L12 Fe₃Pt (111) (Pm3̄m), film 8.5 angstroms in thickness
functional: MACE-MPA-0 (machine-learned potential)
surface energy per unit area: 1.79 J m-2